Computed values

## wurtzite MgO [P63mc], neutral O vacancy, under +2.25% of biaxial strain in the (0001) plane, 36-atom cell, O-rich
GGA-PBE results
defect formation energy: 6.2 eV

## B1 zinc monoxide, neutral oxygen self-interstitial (O_i), Zn-rich environment, 32 atoms per supercell
GGA-PBE results
defect formation energy: 4.4 eV

## trigonal Ga2N3Y [No. 156], neutral nitrogen self-interstitial (N_i), pure-element reservoirs, 24-atom supercell
PET-OMat-S (machine-learned potential) results
defect formation energy: 2.0 eV

## NbS3SeW, neutral niobium vacancy defect (VNb) in a sheet, pure-element reservoirs, 36-atom supercell
GGA-PBE results
defect formation energy: 6.5 eV

## L10 NiZn [P4/mmm], neutral Zn-on-Ni antisite, 32-atom cell, Ni-rich
GGA-PBE results
defect formation energy: 1.1 eV

## tetragonal hafnium(III) nitride (HfN) [No. 139], neutral oxygen interstitial defect (O_i), +0.75% biaxial (001) strain, 32-atom supercell, N-rich conditions
GGA-PBE results
remark: doubtful
defect formation energy: -0.4 eV

## nevskite (BiSe) [P-3m1], neutral Se-on-Bi antisite (site 3 of 3), 36-atom cell, Bi-rich
MACE-MPA-0+D3(BJ) (machine-learned potential) results
defect formation energy: 2.4 eV

## 3R-gallium monoselenide, neutral selenium vacancy defect (VSe) (site 1 of 2), -1.5% biaxial (0001) strain, 28-atom supercell, Se-rich conditions
DFT-LDA results
remark: doubtful: it includes the strain energy of another functional's geometry
defect formation energy: 2.7 eV